vdW-DF2 predicts that a Pb substitutional on K in GeKRbZn (Amm2, #38) (site fraction 1/8) (remark: doubtful) has a net magnetic moment of the simulation cell (spin only) of 0.493 μ_B and a largest local magnetic moment (spin contribution) of 0.180 μ_B.
r²SCAN gives Mn<sub>5</sub>Si (P4/mmm, #123) (remark: doubtful: it relaxed to a cell whose proportions differ from the given one's by over 8%; without LO-TO splitting) a highest Γ-point phonon frequency of 269 1/cm.
mBEEF predicts that a Ge substitutional on As in As<sub>2</sub>BaPt<sub>2</sub> (I4/mmm, #139) (site fraction 1/10) has a mean density of states in a window of roughly ±0.4 eV centred on E<sub>F</sub> of 0.436 states/eV per atom.
r²SCAN+SOC gives the (110) face of Ga<sub>4</sub>Ir<sub>3</sub>Pt (P4/mmm, #123) (10.3 Å slab) a work function Φ of 5.00 eV.
PBEsol predicts that Hf2AgZn2 (P4/mbm) (remark: without LO-TO splitting) has a highest Γ-point phonon frequency of 246 1/cm.
r²SCAN gives Sc5Al3 (C2/m) a lattice parameter a of 6.130 Å, a lattice parameter b of 6.130 Å and a cell parameter along the c axis of 9.297 Å.
sX-LDA predicts that the (110) face of Li<sub>2</sub>O (P4<sub>2</sub>/mnm, #136) (9.1 Å slab) has a valence band maximum below the vacuum level of 4.38 eV.
MS1 gives S substituting for Se in Zr5Pb3Se (P63/mcm) (1 in 4) (remark: doubtful: it includes the strain energy of another functional's geometry) a ΔE<sub>sub</sub> of -0.74 eV.
PBEsol predicts that the (11-20) face of rock-salt SnTe (Fm-3m, #225) (4.4 Å slab) has a mean nearest-neighbour distance of 2.934 Å, a film thickness (nucleus to nucleus) of 2.203 Å and a min. internuclear distance of 2.934 Å.
PBEsol gives Ge<sub>2</sub>MoV<sub>2</sub> (P4/mbm, #127) an enthalpy of formation of -0.22 eV/atom.
vdW-DF-cx predicts that CGe<sub>5</sub>PbSi<sub>4</sub>Sn (R3, #146) has a mean density of states in a window of roughly ±0.4 eV centred on E<sub>F</sub> of 0.195 states/eV per atom.
BEEF-vdW predicts that an As substitutional on S (site 1 of 4) in S<sub>8</sub>TiVZr<sub>2</sub> (P-3m1, #164) (site fraction 1/24) (remark: doubtful: the moment doesn't fit the electron count, so bands are partly filled on this k-mesh) has a net magnetic moment of the simulation cell (spin only) of 3.804 μ_B and a largest local magnetic moment (spin contribution) of 1.166 μ_B.
HSE06 predicts that a neutral Si vacancy in MgO<sub>6</sub>SiY<sub>2</sub> (R-3, #148) (40 atoms per supercell, pure elements as reference) (remark: doubtful: it includes the strain energy of another functional's geometry) has an E<sub>form</sub> of 15.92 eV.
HSE06 predicts that the (110) face of As<sub>2</sub>BK<sub>3</sub> (C2/c, #15) (6.3 Å slab) has an electron affinity χ of 1.56 eV.
r²SCAN gives the (001) face of Ge<sub>2</sub>IrPt (P2<sub>1</sub>/m, #11) (6.2 Å slab) a mean density of states in a window of roughly ±0.2 eV centred on E<sub>F</sub> of 0.391 states/eV per atom.
HSE12s predicts that a neutral Ag interstitial in Au12AgZn3 (P4/mmm) (32-atom cell) has a mean density of states in a window of roughly ±0.4 eV centred on E<sub>F</sub> of 0.213 states/eV per atom.